Ti3SnO8 [Immm]
functional: DFT-HSE06
calculated direct band gap: 3.38 eV

BaMg9Ag2 [I41/amd, #141], (210) face
functional: DFT-r2SCAN
workfunction: 3.4 eV